PBEsol predicts that Nb incorporated on the Ti sublattice (Nb(Ti)) (6-fold site) in Ti2Ni (#227) (1 in 16) has a substitution energy of 0.51 eV.

HSE06 predicts that Mg incorporated on the Zn sublattice (Mg(Zn)) in WZn6 (#225) (1 in 24) has a substitution energy of 0.29 eV.

MACE-MPA-0+D3(BJ) (machine-learned potential) gives P incorporated on the S sublattice (P(S)) (site 2 of 5) in Sn3Ge2S5Se5 (#1) (1 in 10) a substitution energy of 1.64 eV.

PET-OMAD-S (machine-learned potential) predicts that Sn incorporated on the Zr sublattice (Sn(Zr)) (next to 2 C and 4 N) in HfZrCN (#99) (1 in 12) has a substitution energy of 5.79 eV.

PBEsol gives P incorporated on the S sublattice (P(S)) (next to 4 Hg) in Hg3ZnS2Se2 (#25) (1 in 8) a substitution energy of 1.22 eV.

LDA predicts that P incorporated on the Se sublattice (P(Se)) (site 1 of 2) in Ag2Ga2Se3Te (#5) (1 in 12) (remark: doubtful: it includes the strain energy of another functional's geometry) has a substitution energy of 1.10 eV.

vdW-DF2 predicts that Fe incorporated on the Nb sublattice (Fe(Nb)) in fergusonite LaNbO4 (1 in 4) (remark: doubtful: it includes the strain energy of another functional's geometry) has a substitution energy of 7.08 eV.

HSE06 gives Sn substituting for Li (site 1 of 3) in Li7TaO6 (R3) (1 in 14) (remark: doubtful: it includes the strain energy of another functional's geometry) a substitution energy of 6.23 eV.

PBEsol predicts that V substituting for Ti (next to 8 Al and 4 Ti) in Ti3InAl2 (P4/mmm) (1 in 12) has a substitution energy of 0.55 eV.

HSE06 predicts that Co substituting for Ni in Zr2Ti3Ni2 (C2/m) (1 in 8) (remark: doubtful: it includes the strain energy of another functional's geometry) has a substitution energy of 0.51 eV.

SCAN+rVV10 predicts that Rh incorporated on the Cu sublattice (Rh(Cu)) (site 2 of 2) in kesterite Cu2ZnGeTe4 (1 in 8) (remark: doubtful: it includes the strain energy of another functional's geometry) has a substitution energy of 0.55 eV.

r²SCAN predicts that Ba incorporated on the K sublattice (Ba(K)) in KCu4S3 (#123) (1 in 4) has a substitution energy of -2.07 eV.